Calculated properties

crystal, case, functional, remark, result
clean (110) surface of AlSb, "neutral Si atom on Al's site, periodic surface cell, 1.61 nm²", r²SCAN+rVV10, -, Bader charge of the Si atom (in the top atomic layer) 0.08 e; Bader charge of the Si atom (in the second atomic layer) 0.19 e; Bader charge of the Si atom (in the third atomic layer) 0.19 e; Bader charge of the Si atom (in the fourth atomic layer) 0.20 e; Bader charge of the Si atom (in the sixth atomic layer) 0.18 e
clean InSb(110), "neutral Si atom on In's site, 1.80 nm² cell", r²SCAN+rVV10, -, Bader charge of the Si atom (in the top atomic layer) 0.06 e; Bader charge of the Si atom (in the second atomic layer) 0.16 e; Bader charge of the Si atom (in the third atomic layer) 0.18 e; Bader charge of the Si atom (in the fourth atomic layer) 0.18 e; Bader charge of the Si atom (in the sixth atomic layer) 0.18 e
clean (2×4)-reconstructed (001) surface of GaP with mixed dimers, "neutral Si atom on Ga's site, periodic surface cell, 2.36 nm²", r²SCAN+rVV10, "the reference's carrier lies at the surface, so it depends on that one's depth", Bader charge of the Si atom (in the top atomic layer) 0.39 e; Bader charge of the Si atom (in the second atomic layer (a fourfold site next to one cation)) 1.34 e; Bader charge of the Si atom (in the second atomic layer (a fourfold site next to two cations)) 0.72 e; Bader charge of the Si atom (in the second atomic layer (a threefold site next to one cation)) 0.80 e; Bader charge of the Si atom (in the fourth atomic layer) 2.12 e; Bader charge of the Si atom (in the sixth atomic layer) 2.06 e
clean (110) surface of GaAs strained in-plane by +3.0%, "neutral Si atom on Ga's site, periodic surface cell, 1.44 nm²", r²SCAN+rVV10, includes a rearrangement of the surface, Bader charge of the Si atom (in the third atomic layer) 0.99 e